Computed values

Al2 Cu1 (I4/mcm), interstitial O (O<sub>i</sub>) diffusion, along [001], the fastest diffusion direction, p(H<sub>2</sub>O) = p(H<sub>2</sub>) = 1 bar, assuming a dilute solution and no compound formation by r2SCAN + harmonic transition-state theory (remark: not checked against measurements; beyond the dilute limit, so only a formal value) -> log10 P (permeability in atoms/m/s, T = 100 °C) 25.0, log10 P (permeability in atoms/m/s, T = 400 °C) 22.9, log10 P (permeability in atoms/m/s, T = 800 °C) 22.1